DFT results

crystal	case	method	remark	ligand-uptake reaction energy [eV]
fluorinated β-Ga2O3(010), with 11.6 F per nm²	reaction Ga(CH3)* + F* + Al(CH3)3(g) → Ga(CH3)2* + AlF(CH3)2(g) at a top Ga atom (originally bonded to 3 F and 2 O), 1.37 nm² cell	ωB97M-V//r2SCAN+rVV10	not checked against measurements; a state may be metastable; the surface is metastable, as it has a lower form	0.09
β-ZrF4(100) slab with one ZrF4 unit added	reaction Zr(C2H5)2* + F* + C2H6(g) → Zr(C2H5)3* + HF(g) at the added Zr atom (originally bonded to 6 F), 1.54 nm² supercell	r2SCAN+rVV10	not checked against measurements	3.33